Formula; System; Functional; Remark; O 1s binding energy shift with respect to the average peak position within the amorphous SiO₂ on top of the channel without the defect [eV]
HfO2/SiO2 on Si(110); "O atom (bonded to 3 Hf at 2.03 to 2.29 Å; 2.4 Å from the defect's centre; 3.2 Å into the amorphous HfO2 from the SiO2/HfO2 interface nearest the channel's upper face) at an O vacancy (charge 0; 2.9 Å into the amorphous HfO2 from the SiO2/HfO2 interface nearest the channel's upper face) in a stack"; r2SCAN ΔSCF on HSE06 geometries; "atoms' shifts narrowly missed their lab check; one small model of the interface; includes this model's interface dipole; not converged with the cell's size"; -1.69